Compound	Space group	System	Functional	Result
HfZr₂C₃	No. 156	-0.8% biaxial strain parallel to (0001)	r2SCAN	lowest optical phonon at the zone centre (negative if imaginary) 71.64 cm⁻¹
Si3C	P3m1	at 10 GPa	PBEsol	density of states within about 0.2 eV of the Fermi level 0.322 states/eV per atom; mean Fermi velocity 6.688 10⁵ m/s; Drude plasma energy (mean over directions) 5.767 eV; Drude plasma energy (in the basal plane) 6.288 eV; Drude plasma energy (along c) 4.550 eV; resistivity times mean free path, ρλ (mean over directions) 11.49 10⁻¹⁶ Ω m²